MgHf2Ir3 (P4/mmm) by r²SCAN -> calculated band gap with spin-orbit coupling 0.00 eV
Lu6MoSb2 (P-62m) by r²SCAN+rVV10 -> calculated band gap with spin-orbit coupling 0.00 eV
Na3PaU2Te6 (C2/m) by r²SCAN+rVV10 -> calculated band gap with spin-orbit coupling 0.00 eV
La4PdSn8 (Pmm2) by r²SCAN -> calculated band gap with spin-orbit coupling 0.00 eV
LiPtTeO6 (P-31c) by r²SCAN -> calculated band gap with spin-orbit coupling 0.00 eV
Ca10Sn6F (I-42m) by r²SCAN -> calculated band gap with spin-orbit coupling 0.00 eV
ScAu6Zn8 (R-3) by r²SCAN -> calculated band gap with spin-orbit coupling 0.00 eV
RbPTeSe3 (C2/m) by r²SCAN+rVV10 -> calculated band gap with spin-orbit coupling 0.00 eV
Ta2MnPd8 (C2/m) by r²SCAN -> calculated band gap with spin-orbit coupling 0.00 eV
BaLaSb (I4/mmm) by r²SCAN+rVV10 -> calculated band gap with spin-orbit coupling 0.00 eV
MgSn2As2 (R-3m) by HSE06 -> calculated band gap with spin-orbit coupling 0.00 eV
CdBiSb (C2) by HSE06 -> calculated band gap with spin-orbit coupling 0.00 eV
SrAuZn2Al (I4mm) by r²SCAN -> calculated band gap with spin-orbit coupling 0.00 eV
AgIn2Te4 (I-4) by r²SCAN+rVV10 -> calculated band gap with spin-orbit coupling 0.00 eV
Ti6WRu5 (Immm) by r²SCAN -> calculated band gap with spin-orbit coupling 0.00 eV
Pd5Cu2Au (I4/mmm) by r²SCAN -> calculated band gap with spin-orbit coupling 0.00 eV